{"formula": "4H-silicon carbide", "case": "complex formed by an interstitial F atom and vanadium at the Si position, 4H polytype, charge +1, Cs symmetry", "xc": "HSE06 at r2SCAN's lattice", "remark": "further local modes may be missing", "F–C bond length at the defect [Å]": 1.430}
{"formula": "gallium antimonide", "sg": "No. 216", "case": "CTB on (111), a rotation twin, with 2×10²⁰ free holes per cm³", "xc": "LDA on r2SCAN geometries", "remark": "not checked against measurements", "fault energy per unit area [mJ/m²]": 21.6}
{"formula": "wurtzite GaN alloyed with Ca and Ti at 8.33% and 8.33% of the cation sites, respectively", "case": "(0001) film at +2% biaxial strain, one quasi-random Ga40Ca4Ti4N48 cell", "xc": "r2SCAN+rVV10", "remark": "not checked against measurements", "k_t² [%]": 6.2}
{"formula": "the gas-phase reaction cyclo[C(CCH)CHCHCHCHCH] → cyclo[C(CCH)CHCCHCHCH] + H", "xc": "a collision-limit estimate on ωB97M(2)//PBE0-D3(BJ) with Lindemann falloff", "remark": "not checked against measurements", "common logarithm of an upper bound to k in s⁻¹ at 300 °C, N2 bath gas at 100 Pa": -26.1}
{"formula": "amorphous InGaZnO_x (In/Ga/Zn molar ratio 3/1/2)", "case": "O atom (bonded to 4 In; 2.60 Å from the defect) at an O vacancy holding two H (charge +2; as one H on metal and a hydroxyl; the missing O was bonded to 4 In; nearest metals In at 2.0 Å, In at 2.2 Å, In at 2.3 Å, In at 2.5 Å and Ga at 3.5 Å)", "xc": "LAK on r2SCAN geometries", "remark": "such values missed their lab check; a learned potential made the glass; includes a lasting rearrangement of the glass", "electric quadrupole coupling constant C_Q of the O-17 nucleus [MHz]": -2.26}
{"formula": "conversion of surface-bound Me-amd and N2H4 into surface-bound HMe-amd and NH2NH on nickel (111)", "case": "HMe-amd: N,N'-dimethylacetamidine, Me-amd: N,N'-dimethylacetamidinate", "xc": "harmonic transition-state theory on r2SCAN+rVV10//rev-vdW-DF2", "remark": "the same calculation in rev-vdW-DF2 missed its lab check on barriers", "log10 of the forward rate coefficient in s⁻¹ per surface site at 200 °C, for unit coverages of the reactants": 5.6, "log10 of the forward rate coefficient in s⁻¹ per surface site at 300 °C, for unit coverages of the reactants": 6.5, "log10 of the forward rate coefficient in s⁻¹ per surface site at 400 °C, for unit coverages of the reactants": 7.2, "log10 of the reverse reaction rate per site in s⁻¹ at unit coverages and 300 °C": 6.7}
{"formula": "AlH2Cl on Ru(0001)", "xc": "rev-vdW-DF2", "remark": "this method missed its lab check", "adsorption energy E_ads (negative = bound) [eV]": -3.59, "formation energy E_f with respect to solid aluminum and gaseous HCl and H2 [eV]": -3.77}
{"formula": "amorphous In-Zn oxide (In:Zn = 2:1)", "case": "In atom (bonded to 6 O; 3.34 Å from the defect) at an O vacancy (charge 0; the missing O was bonded to 3 In and 1 Zn; nearest metals In at 1.7 Å, Zn at 1.8 Å, In at 2.2 Å, In at 3.0 Å and In at 3.3 Å)", "xc": "LAK on r2SCAN geometries", "remark": "such values missed their lab check, which had only other elements; a learned potential made the glass; it may ionize in a larger cell", "nuclear quadrupole interaction constant C_Q(¹¹⁵In) [MHz]": 83}